Simulation summary

crystal  symmetry  theory  density ρ [g cm⁻³]  formation energy ΔEcp relative to the most competing phases [meV atom⁻¹]  cohesive energy per atom [eV atom⁻¹]
orthorhombic Nb2MoO8  No. 63  r2SCAN+rVV10  4.47  100  6.38